DFT results

According to HISS + transition-state theory with a kT/h prefactor, a Ga dangling bond (backed by three As) near the interface of Al2O3 on In0.5Ga0.5As(110) (1.2 Å into the In0.5Ga0.5As from interface 1, the upper (110) face of In0.5Ga0.5As against Al2O3, total charge 0, reaction: Ga• + NH3 → Ga-NH2 + H) (remark: one path at one site in one model; the dangling bond's spin starts on another atom; the released atom ends up bonded, not free; not checked against measurements) has a common logarithm of the forward rate coefficient in s⁻¹, with zero-point correction, at 125 °C of -0.7, a common logarithm of the forward rate coefficient in s⁻¹, with zero-point correction, at 400 °C of 5.1, a log10(k$_{reverse}$ [s⁻¹]) at 125 °C, incl. ZPE of -10.5 and a log10(k$_{reverse}$ [s⁻¹]) at 400 °C, incl. ZPE of -0.7.

According to r2SCAN+rVV10 + transition-state theory with a kT/h prefactor, a Si dangling bond (backed by three Si, a centre of the Pb family) near the interface of HfO2/SiO2 on Si(110) (0.6 Å into the Si from interface 4, the lower (110) face of Si against SiO2, total charge 0, reaction: Si• + H2 → Si-H + H) (remark: one path at one site in one model; the released atom ends up bonded, not free; the same calculation in HSE06 missed its lab check) has a common logarithm of the forward rate coefficient in s⁻¹, with zero-point correction, at 125 °C of 3.1, a common logarithm of the forward rate coefficient in s⁻¹, with zero-point correction, at 400 °C of 7.3, a log10(k$_{reverse}$ [s⁻¹]) at 125 °C, incl. ZPE of 4.3 and a log10(k$_{reverse}$ [s⁻¹]) at 400 °C, incl. ZPE of 8.0.

According to HISS + transition-state theory with a kT/h prefactor, an As dangling bond (back-bonded to two Ga and one Al) near the Al$_2$O$_3$/As-terminated GaAs(001) interface (1.0 Å into the GaAs from interface 2, the lower As-terminated (001) face of GaAs against Al2O3, total charge -1, reaction: As-H + H in a bond of the channel → bare As + H2) (remark: one path at one site in one model; a route with other bond changes is lower; the bonds that change differ from those named; not checked against measurements) has a common logarithm of the forward rate coefficient in s⁻¹, with zero-point correction, at 125 °C of -1.9, a common logarithm of the forward rate coefficient in s⁻¹, with zero-point correction, at 400 °C of 4.4, a log10(k$_{reverse}$ [s⁻¹]) at 125 °C, incl. ZPE of -2.1 and a log10(k$_{reverse}$ [s⁻¹]) at 400 °C, incl. ZPE of 4.3.

According to HSE06 + transition-state theory with a kT/h prefactor, a regular Si-O bond near the interface of HfO2/SiO2 on Si0.75Ge0.25(001) strained to Si (0.5 Å into the amorphous SiO2 from interface 1, the upper (001) face of Si0.75Ge0.25 against SiO2, total charge 0, reaction: Si-O + HCl → Si-Cl + H-O) (remark: one path at one site in one model; an end point may not be fully relaxed; not checked against measurements) has a common logarithm of the forward rate coefficient in s⁻¹, with zero-point correction, at 125 °C of 4.0, a common logarithm of the forward rate coefficient in s⁻¹, with zero-point correction, at 400 °C of 7.8, a log10(k$_{reverse}$ [s⁻¹]) at 125 °C, incl. ZPE of 5.1 and a log10(k$_{reverse}$ [s⁻¹]) at 400 °C, incl. ZPE of 8.5.

According to HSE06 + transition-state theory with a kT/h prefactor, a regular Ga-O bond near the interface of an amorphous SiO$_2$ film on β-Ga$_2$O$_3$($\bar{2}$01) (0.0 Å into the β-Ga2O3 from interface 1, total charge 0, reaction: Ga-O + HF → Ga-F + H-O) (remark: one path at one site in one model; a route with other bond changes is lower; may include a change elsewhere in the stack; not checked against measurements) has a common logarithm of the forward rate coefficient in s⁻¹, with zero-point correction, at 125 °C of -2.0, a common logarithm of the forward rate coefficient in s⁻¹, with zero-point correction, at 400 °C of 4.3, a log10(k$_{reverse}$ [s⁻¹]) at 125 °C, incl. ZPE of 0.3 and a log10(k$_{reverse}$ [s⁻¹]) at 400 °C, incl. ZPE of 5.7.

According to r2SCAN + transition-state theory with a kT/h prefactor, a missing O atom near the interface of noncrystalline Al$_2$O$_3$ with the β-Ga$_2$O$_3$($\bar{2}$01) surface (5.0 Å into the amorphous Al2O3 from interface 1, total charge +2, reaction: H in the O vacancy + H on a nearby anion → the vacancy + H2) (remark: one path at one site in one model; not checked against measurements) has a common logarithm of the forward rate coefficient in s⁻¹, with zero-point correction, at 125 °C of 10.4, a common logarithm of the forward rate coefficient in s⁻¹, with zero-point correction, at 400 °C of 11.6, a log10(k$_{reverse}$ [s⁻¹]) at 125 °C, incl. ZPE of -4.5 and a log10(k$_{reverse}$ [s⁻¹]) at 400 °C, incl. ZPE of 2.8.

At the r2SCAN + transition-state theory with a kT/h prefactor level, an O3≡Si• dangling bond near the SiO$_2$/Si(110) interface (4.3 Å into the amorphous SiO2 from interface 2, total charge 0, reaction: Si-H + H′2 → Si-H′ + HH′) (remark: one path at one site in one model; the same calculation in HSE06 missed its lab check) shows a common logarithm of the forward rate coefficient in s⁻¹, with zero-point correction, at 125 °C of -17.9, a common logarithm of the forward rate coefficient in s⁻¹, with zero-point correction, at 400 °C of -5.1, a log10(k$_{reverse}$ [s⁻¹]) at 125 °C, incl. ZPE of -18.9 and a log10(k$_{reverse}$ [s⁻¹]) at 400 °C, incl. ZPE of -5.7.

According to RPBE + transition-state theory with a kT/h prefactor, a regular Si-N bond near the interface of Si3N4 on Si(001) (0.5 Å into the Si from interface 1, total charge 0, reaction: among the atoms of Si-N + HF, a step that breaks F-H and forms Si-F and N-H) (remark: one path at one site in one model; a more direct path may be much lower; not checked against measurements) has a common logarithm of the forward rate coefficient in s⁻¹, with zero-point correction, at 125 °C of 6.4, a common logarithm of the forward rate coefficient in s⁻¹, with zero-point correction, at 400 °C of 9.3, a log10(k$_{reverse}$ [s⁻¹]) at 125 °C, incl. ZPE of 6.7 and a log10(k$_{reverse}$ [s⁻¹]) at 400 °C, incl. ZPE of 9.5.